First-principles data

formula & space group & case & functional & remark & result \\
\hline
cobalt substituted on the Al sublattice at the symmetric (101)[010] tilt grain boundary in θ-CuAl₂ & - & 4.34 solute atoms per nm² & r²SCAN + Landauer transport & this method missed its lab check on pure metals' clean boundaries; a lower structure of the clean boundary exists; what a magnetic solute adds depends strongly on the functional; the functionals differ on the solute's moment; may not be converged & specific resistance added to the clean boundary's 0.284 fΩ m²; specific resistance 0.953 fΩ m²; mean electron reflection probability 48.2 %; Landauer conductance per area 0.5060 ×10¹⁵ S/m² \\
gaseous SiH2(OMe)2 & - & name: dimethoxysilane & binary-encounter-Bethe (BEB) theory on Hartree-Fock orbitals with an ωB97M-V threshold & not checked against measurements & electron-impact ionization rate coefficient (Maxwellian electrons, kT = 2 eV) 1.3e-16 m³/s; electron-impact ionization rate coefficient (Maxwellian electrons, kT = 3 eV) 1.4e-15 m³/s; electron-impact ionization rate coefficient (Maxwellian electrons, kT = 5 eV) 1.1e-14 m³/s; electron-impact ionization rate coefficient (Maxwellian electrons, kT = 10 eV) 6.8e-14 m³/s \\
amorphous In-Ga-Zn oxide (In:Ga:Zn = 2:2:1) & - & Zn atom (bonded to 4 O; 4.00 Å from the defect) at interstitial H (charge -1; as a hydroxyl; nearest metals Ga at 2.3 Å, In at 2.4 Å, In at 2.4 Å, Zn at 2.5 Å and Ga at 2.5 Å) & HSE06 on r²SCAN geometries & such values missed their lab check; a learned potential made the glass; it may ionize in a larger cell; metals trap two of the electrons, and in HSE06 such forms are almost never as stable as charge +1 & quadrupole coupling C_Q of ⁶⁷Zn -24.5 MHz \\
Ti(NH)Cl* dissociation into TiCl* and NH* on the N/Ti-terminated TiN(100) surface & - & - & optB88-vdW//rev-vdW-DF2 & the same calculation in rev-vdW-DF2 missed its lab check; the saddle has no imaginary mode on a rigid slab & activation barrier from the adsorbed reactant 2.58 eV \\
an extra Sn atom in hydrogenated amorphous silicon nitride (SiN:H) with 20% H & - & mean over cells' lowest sites & r²SCAN+rVV10 on r²SCAN geometries & not checked against measurements; the glass is a bond-switching model; the guest binds to a flaw of the glass in some cells & transition level above valence band (+2/0) 1.48 eV \\
PSG with a 1:8 P:Si atomic ratio (modeled as Si₃₂P₄O₇₄) & - & reaction P=O + H2O → P(OH)-OH of one molecule with one P=O bond, at one 1.45 Å bond picked for a low transition state, with the attacked P bonded to 4 O, and the double bond's O to 1 P & PBE0-D3(BJ) on r²SCAN+rVV10 geometries & the glass is a bond-switching model & calculated gap of the cell at Γ (before the molecule comes) 7.85 eV; calculated gap of the cell at Γ (with the molecule beside it, before it reacts) 7.66 eV; calculated gap of the cell at Γ (at the transition state) 7.36 eV; calculated gap of the cell at Γ (in the product) 7.89 eV \\
monolayer α-In₂Se₃ (tetrahedral side down) sliding over monolayer α-In₂Se₃ (tetrahedral side up) from the AcBbA BcCaB to the AcBbA CaAbC configuration & - & at -1% biaxial strain, sites lettered from the bottom, anions in capitals & DFT (LDA) & the same calculation in r2SCAN+rVV10 missed its lab check; a layer's own planes slip at some shifts, so it may keep its form only by symmetry & width of a shear domain wall (Frenkel-Kontorova model) 3.46 nm \\
gaseous BBr3(SMe2) & - & name: tribromo(dimethyl sulfide)boron & binary-encounter-Bethe (BEB) theory on Hartree-Fock orbitals with an ωB97M-V threshold & not checked against measurements & total electron-impact ionization cross section at 10 eV 0.0923 Å²; total electron-impact ionization cross section at 12 eV 1.28 Å²; total electron-impact ionization cross section at 15 eV 4.33 Å²; total electron-impact ionization cross section at 20 eV 9.64 Å²; total electron-impact ionization cross section at 30 eV 16.7 Å²; total electron-impact ionization cross section at 50 eV 21.9 Å² \\
the gas-phase dissociative electron attachment e⁻ + SiH3(iPr) → SiH3 + iPr⁻ & - & - & ωB97M-V//ωB97X-D3(BJ) & not checked against measurements & thermochemical threshold energy at 0 K 3.75 eV \\
Al-Sc compound Al₃Sc & Pm3̄m, #221 & random vacancies on the Al sublattice, 2.9 per 100 lattice sites, or 4% of the Al sites & r²SCAN on PBEsol geometries & - & rough share of the projected density of states at the Fermi level (on Sc) 72 %; rough share of the projected density of states at the Fermi level (on Al) 28 % \\
SiO₂ glass of ordinary density modelled by the bond-switching method & - & reaction Si-O + NH3 → Si-NH2 + H-O of one molecule with one Si-O bond, at one 1.61 Å bond picked as typical, with the attacked Si bonded to 4 O, and the leaving O to 2 Si at an angle of 146° to the bond & r²SCAN on r²SCAN+rVV10 geometries & barely checked against measurements; the glass is a bond-switching model; probably about 0.2 eV too low, to judge by coupled cluster on molecules & transition-state energy (relative to the free gas and the empty glass) 2.09 eV \\
zinc-blende AlAs & F-43m & Fe on Al's site, neutral, 5 unpaired electrons & PBEsol (partly with r²SCAN force constants) + T-matrix and Boltzmann transport & the same calculation in r2SCAN missed its lab check; leaves out scattering by the defect's spin or reorientation & lattice thermal conductivity at 300 K (1e17 defects/cm³) 70.5 W/(m K); lattice thermal conductivity at 300 K (1e18 defects/cm³) 69.9 W/(m K); lattice thermal conductivity at 300 K (1e19 defects/cm³) 64.8 W/(m K); lattice thermal conductivity at 300 K (1e20 defects/cm³) 42.7 W/(m K); lattice thermal conductivity at 300 K (1e21 defects/cm³) 17.5 W/(m K) \\
gas-phase proton-transfer reaction SiH₂Cl₂ + (CH₃)₂NNH₂ → SiH₂ClNHN(CH₃)₂ + HCl & - & - & transition-state theory with Eckart tunneling on r²SCAN-D4//ωB97X-D3(BJ) & the same calculation in ωB97M-V missed its lab check on rates & log10 of the rate constant in cm³ molecule⁻¹ s⁻¹ (100 °C, high-pressure limit) -18.7; log10 of the rate constant in cm³ molecule⁻¹ s⁻¹ (200 °C, high-pressure limit) -17.9; log10 of the rate constant in cm³ molecule⁻¹ s⁻¹ (300 °C, high-pressure limit) -17.4; log10 of the rate constant in cm³ molecule⁻¹ s⁻¹ (400 °C, high-pressure limit) -17.0 \\
the gas-phase reaction AlH(NMe2)2 → AlH(NMe2) + NMe2 & - & - & PBE0-D3(BJ) & - & Al-N distance to the leaving ligand in the reactant 1.777 Å; total Wiberg-Mayer bond order to the leaving ligand 0.90; relaxed force constant of the bond that breaks 376 N/m; Bader charge on the leaving ligand in the reactant -0.80 e; electronic dissociation energy to unrelaxed fragments 379 kJ/mol \\
V_O with 2 added H near the a-HfO₂/a-InGa₃Zn₂O₈ interface & - & 2.5 Å into the amorphous InGa3Zn2O8 from interface 1 & TASK & one site in one model; one charge is only metastable; the glass itself may hold the carrier; includes a wider rearrangement of the stack; the same calculation in HSE06 missed its lab check & transition level above valence band of amorphous InGa3Zn2O8 (+2/0) 3.08 eV \\
polar orthorhombic (Pca21) HfO₂ with Ce on 6.25% of the cation sites & - & (001) film at -2% biaxial strain, one quasi-random Hf30Ce2O64 cell, uniform polarization reversal through the tetragonal structure & DFT (LDA) & the same calculation in r2SCAN+rVV10 missed its lab check; real films switch at far lower fields & intrinsic coercive field from the path's steepest slope (forward) 15.8 MV/cm; intrinsic coercive field from the path's steepest slope (backward) 15.3 MV/cm \\